According to PBEsol+DMFT, Ca$_{2}$ScFe$_{3}$O$_{8}$ (space group #8) has a long-time d-shell moment in the paramagnet (maximum over sites) of 4.719 μ_B and a largest equal-time local magnetic moment of any d shell of 4.745 μ_B. At the PBEsol+DMFT level, CoPt (space group #164) (biaxially strained by +1% in the (0001) plane) shows a long-time d-shell moment in the paramagnet (maximum over sites) of 1.260 μ_B, a largest equal-time local magnetic moment of any d shell of 1.784 μ_B and a ratio of the quasiparticle effective mass to the band mass of 2.729.